## InB4N5 (Imm2)
DFT-r2SCAN results
transverse sound velocity vt of the polycrystalline aggregate: 6.482 km s⁻¹
Debye temperature (elastic): 1097 K

## orthorhombic Bi2Ca4BaO2 (Pmm2, orthorhombic)
HISS+SOC results
transverse sound velocity vt of the polycrystalline aggregate: 2.227 km s⁻¹
Debye temperature (elastic): 248.3 K